Computed values

Calculations on the reaction Ru(EtCp)2 → Ru(EtCp)* + EtCp* (Ru(EtCp)2 = bis(ethylcyclopentadienyl)ruthenium) at a full inhibitor layer of aniline (bound by aniline → C6H6N* + ½ H2; 2.7 per nm²) on bare W(110) (1.48 nm² cell, gas at 10 Pa) with transition-state theory on optB88-vdW//r²SCAN+rVV10 (remark: not checked against measurements; a structure isn't fully relaxed; from a constrained structure, not a true saddle; the final products' energy is unknown; with estimated vibrations) yield a log10 of the net rate per site in s⁻¹ at 150 °C, ignoring competing reactions of -48.0, a log10 of the net rate per site in s⁻¹ at 250 °C, ignoring competing reactions of -39.2 and a log10 of the net rate per site in s⁻¹ at 350 °C, ignoring competing reactions of -33.1.

Calculations on the reaction [C8H17O3P]H* + HfCp(NMe2)3 → [C8H17O3P]Hf(C5H5)(NMe2)2* + HNMe2 (HfCp(NMe2)3 = (cyclopentadienyl)tris(dimethylamido)hafnium) at a full inhibitor layer of octylphosphonic acid (bound by OctPO3H2 → PC8H18O3* + ½ H2; 5.7 per nm²), less one molecule per cell, on bare (0001) face of ruthenium (1.57 nm² supercell) with optB88-vdW//r²SCAN+rVV10 (remark: not checked against measurements; from a constrained structure, not a true saddle; the reference layer relaxed to a lower form) yield a TS energy relative to separated reactants of 6.20 eV and a ΔE‡ (from the adsorbed state) of 7.21 eV.

With transition-state theory on HSE06-D3(BJ)//r²SCAN+rVV10, we obtain for the reaction [C6H6N]* + HfCl4 → Cl* + [C6H6N]HfCl3 at a full inhibitor layer of aniline (bound by aniline + OH* → C6H6N* + H2O; 4.2 per nm²), less one molecule per cell, on amorphous HfO2 with 6.7 OH per nm² (1.19 nm² cell, gas at 10 Pa) (remark: not checked against measurements; from a constrained structure, not a true saddle; one patch of a glass that a learned potential made; the products lie above the transition state; with estimated vibrations) a log10 of the net rate per site in s⁻¹ at 150 °C, ignoring competing reactions of 1.2, a log10 of the net rate per site in s⁻¹ at 250 °C, ignoring competing reactions of 0.7 and a log10 of the net rate per site in s⁻¹ at 350 °C, ignoring competing reactions of 0.4.

Calculations on the reaction O-[C3H9Si]* + MoO2(acac)2 → O-MoO(acac)2(O[C3H9Si])* (MoO2(acac)2 = bis(acetylacetonato)dioxomolybdenum) at a full inhibitor layer of (dimethylamino)trimethylsilane (bound by SiMe3(NMe2) + H* → SiC3H9* + C2H7N; 2.7 per nm²) on a-Al₂O₃ (7.2 OH/nm²) (1.11 nm² surface unit cell, gas-phase pressure of 10 Pa) with transition-state theory on rev-vdW-DF2//r²SCAN+rVV10 (remark: not checked against measurements; one patch of a glass that a learned potential made; the slab has a lower form; with estimated vibrations) yield a lg(k/s⁻¹) for the reaction starting from the adsorbed state, 250 °C of -7.8.

With transition-state theory on rev-vdW-DF2//r²SCAN+rVV10, we obtain for the reaction CCTBA → Co2(CO)5(C6H10)* + CO* (CCTBA = dicobalt hexacarbonyl tert-butylacetylene) at a full inhibitor layer of aniline (bound by aniline → C6H6N* + ½ H2; 5.4 per nm²), less one molecule per cell, on bare Cu(111) (1.48 nm² cell, gas at 10 Pa) (remark: not checked against measurements; a higher saddle may lie on the way; a product has no bond to the surface, and might desorb; a surface atom is drawn up, over an unknown barrier; an unconfirmed saddle; with estimated vibrations) a log10 kr (reverse reaction, kr in s⁻¹) at 250 °C of 2.8.

With r²SCAN+rVV10, we obtain for H2 adsorbed on a full inhibitor layer of 1,3-dimethylimidazol-2-ylidene (bound by IMe → C5H7N2* + ½ H2; 3.4 per nm²) on bare TiN(100) slab (1.78 nm² supercell) a minimum adsorbate–surface H–H distance of 2.38 Å and a net Bader charge of the adsorbed molecule of -0.01 e.

With r²SCAN+rVV10, we obtain for H2 adsorbed on Si(100)-(2×1), with one H on each dimer atom, carrying the product of Si-H* + Ru(C6H6)(chd) → Si-Ru(C6H6)(chd·H)* (1.18 nm² supercell) (remark: not checked against measurements) a molecular adsorption energy (negative if bound) of -0.07 eV.

With transition-state theory on HSE06-D3(BJ)//r²SCAN+rVV10, we obtain for H2 adsorbed on AlN(0001), with NH2 on three in four of the top Al atoms and NH3 on the rest, carrying the product of Ru(PhEt)(Et-chd) → Ru(PhEt)* + Et-chd (1.00 nm² supercell) (remark: not checked against measurements; includes a rearrangement of the surface; the polar slab has an unscreened field; the precursor's own reaction is doubtful) a log10 of the molecular desorption rate constant in s⁻¹ at 250 °C of 13.0, a log10 of the molecular desorption rate constant in s⁻¹ at 350 °C of 12.9 and a log10 of the molecular desorption rate constant in s⁻¹ at 450 °C of 12.8.

With r²SCAN+rVV10, we obtain for the reaction RuEt(CO)2* + H2 → RuH(CO)2* + C2H6 on wurtzite CoO(0001) with 5.7 bridging OH per nm² (a model of cobalt's native oxide), carrying the product of O-H* + RuCpEt(CO)2 → O-RuEt(CO)2* + CpH (1.40 nm² cell) a dTS(H–C) of the bond formed in the reaction of 1.67 Å, a dTS(Ru–H) of the bond formed in the reaction of 1.66 Å, an interatomic H–H distance at the TS for a bond that breaks of 1.10 Å, a dTS(Ru–C) of the bond cleaved in the reaction of 2.26 Å, a lower bound for the imaginary normal-mode frequency of the first-order saddle point of 915 cm-1 and a zero-point vibrational energy (ZPVE) correction to the transition-state energy vs separated reactants of 0.11 eV.

With HSE06-D3(BJ)//r²SCAN+rVV10, we obtain for the reaction O-H* + MoO2Cl2 → O-MoO2Cl* + HCl at a full inhibitor layer of (dimethylamino)dimethyl(3,3,3-trifluoropropyl)silane (bound by SiMe2(C2H4CF3)(NMe2) + H* → SiC5H10F3* + C2H7N; 2.1 per nm²) on a-SiO₂ (4.1 OH/nm²) (1.45 nm² supercell) (remark: not checked against measurements; an unconfirmed saddle; one patch of a glass that a learned potential made; the slab has a lower form) a TS energy relative to separated reactants of 0.32 eV and a ΔE‡ (from the adsorbed state) of 0.87 eV.

With rev-vdW-DF2//r²SCAN+rVV10, we obtain for HfCl4 adsorbed on a full inhibitor layer of aniline (bound by aniline → C6H6N* + H*; 3.6 per nm²) on bare CoSi₂(111) with the surface stacking sequence Si/Co/Si (1.10 nm² supercell) (remark: not checked against measurements) a molecular adsorption energy (negative if bound) of -0.51 eV.

With rev-vdW-DF2//r²SCAN+rVV10, we obtain for the reaction butanal → C4H7O* + H* (by C-H scission, on the surface's metal atoms) on bare TaN(100) (cubic, distorted) (1.54 nm² supercell) (remark: not checked against measurements; a structure isn't fully relaxed; its electronic state is in doubt; the ideal slab's distortion is peculiar to this cell) an E(adsorbed products) − E(separated reactants) of -1.95 eV.

With transition-state theory on optB88-vdW//r²SCAN+rVV10, we obtain for the reaction MoCl5 → MoCl4* + Cl* on hydroxylated hexagonal La2O3(0001), with 10.0 OH per nm² (1.20 nm² cell, gas at 10 Pa) (remark: r2SCAN+rVV10 missed its lab check on sticking probabilities; a higher saddle may lie on the way; a lower path may exist; includes a rearrangement of the surface; other bonds change too; the product can fall back, so it assumes a further step that takes 1 s; the slab has a lower form; the surface has many forms, and lower ones may exist) a log10 of the net rate per site in s⁻¹ at 150 °C, ignoring competing reactions of 0.0, a log10 of the net rate per site in s⁻¹ at 250 °C, ignoring competing reactions of 0.2, a log10 of the net rate per site in s⁻¹ at 350 °C, ignoring competing reactions of 0.3 and a log10 of the net rate per site in s⁻¹ at 450 °C, ignoring competing reactions of 0.5.

With rev-vdW-DF2//r²SCAN+rVV10, we obtain for the reaction [C4H9O3P]H* + Ru(EtCp)2 → [C4H9O3P]Ru(EtCp)* + EtCpH (Ru(EtCp)2 = bis(ethylcyclopentadienyl)ruthenium) at a full inhibitor layer of butylphosphonic acid (bound by BuPO3H2 + OH* → PC4H10O3* + H2O; 3.4 per nm²), less one molecule per cell, on amorphous MoO₃, OH coverage 4.1 nm⁻² (native MoOx model) (1.46 nm² supercell) (remark: not checked against measurements; may be too low, as electrons probably enter the slab's coarsely sampled conduction band; one patch of a glass that a learned potential made; the reference layer relaxed to a lower form) an E(adsorbed products) − E(separated reactants) of 0.18 eV and a reaction energy to the fully separated products, referenced to the separated reactants of 1.85 eV.

Calculations on MoO2Cl2 adsorbed on a full inhibitor layer of aniline (bound by aniline → C6H6N* + ½ H2; 4.3 per nm²), less one molecule per cell, on bare NiAl(110) slab (0.92 nm² surface unit cell, gas-phase pressure of 10 Pa) with transition-state theory on r²SCAN+rVV10 (remark: not checked against measurements; with estimated vibrations) yield a lg θeq for molecular adsorption at 400 °C, with no reactions considered of 0.0.

Calculations on the reaction Ru(CO)3(dmbd·H)* + H2 → Ru(CO)2(dmbd·H)(H2)* + CO on amorphous WO3 with 4.1 OH per nm² (a model of tungsten's native oxide), carrying the product of O-H* + Ru(dmbd)(CO)3 → O-Ru(CO)3(dmbd·H)* (1.46 nm² supercell) with r²SCAN+rVV10 (remark: not checked against measurements; one patch of a glass that a learned potential made; the ligand could probably leave far faster unaided; the saddle may be that of another motion) yield a ΔE‡ (from the adsorbed state) of 1.43 eV and a TS energy relative to separated reactants of 1.33 eV.

With transition-state theory on ωB97M-V//r²SCAN+rVV10, we obtain for the reaction N-H* + Hf(NEtMe)4 → N-Hf(NEtMe)3* + HNEtMe (Hf(NEtMe)4 = tetrakis(ethylmethylamido)hafnium) on amorphous Si3N4 with 4.3 F and 4.3 NH per nm² (1.16 nm² cell, gas at 10 Pa) (remark: not checked against measurements; its edge-sharing tetrahedra may be unusually reactive; one patch of a glass that a learned potential made; the slab has a lower form; with estimated vibrations) an EA (Arrhenius) for volatile product desorption at 250 °C of 0.63 eV and a log10 of the desorption rate constant of the gaseous product in s⁻¹ at 250 °C of 7.4.

With transition-state theory on optB88-vdW//r²SCAN+rVV10, we obtain for the reaction GeCl4 → GeCl3* + Cl* (opening one of the surface's Si-Ge bonds) on Si₀.₅Ge₀.₅(100)(2×1) at 1 ML H coverage (one H on each dimer atom) (1.22 nm² surface unit cell, gas-phase pressure of 10 Pa) (remark: r2SCAN+rVV10 missed its lab check on sticking probabilities; a lower path may exist; an upper limit; one random arrangement of the alloy; other bonds change too; the product can fall back, so it assumes a further step that takes 1 s; the product may have a lower form; with estimated vibrations) a log10 of the net rate per site in s⁻¹ at 150 °C, ignoring competing reactions of -12.9, a log10 of the net rate per site in s⁻¹ at 250 °C, ignoring competing reactions of -12.8, a log10 of the net rate per site in s⁻¹ at 350 °C, ignoring competing reactions of -12.8 and a log10 of the net rate per site in s⁻¹ at 450 °C, ignoring competing reactions of -12.7.

Calculations on the reaction Hf(NEtMe)4 → Hf(NEtMe)3* + NEtMe* (Hf(NEtMe)4 = tetrakis(ethylmethylamido)hafnium) on a-InGaZnO₄ (6.9 OH/nm²) (2.33 nm² supercell) with optB88-vdW//r²SCAN+rVV10 (remark: not checked against measurements; one patch of a glass that a learned potential made; the slab has a lower form) yield an E(adsorbed products) − E(separated reactants) of -1.77 eV.

With transition-state theory on rev-vdW-DF2//r²SCAN+rVV10 (no better than guessing on published processes), we obtain for the initial uptake of (2,4-dimethylpentadienyl)(ethylcyclopentadienyl)ruthenium with no inhibitor on bare Mo(110) versus amorphous SiO2 with 4.1 OH per nm² (precursor at 10 Pa) (remark: this method missed its lab check on sticking probabilities; first steps on ideal surfaces, not a film's selectivity; one patch of a glass that a learned potential made; the limits are for a further step that takes 1 s or no time; the slab has a lower form; this approach missed its lab check on selectivity; uptake on Mo(110) may be too high; uptake on SiO2 is rough) a lower limit of log10 of the uptake-rate ratio Mo(110)/SiO₂ at 150 °C of 0.1 and a maximum log10 ratio of uptake rates, Mo(110) over SiO₂, at 150 °C (upper bound) of 9.6.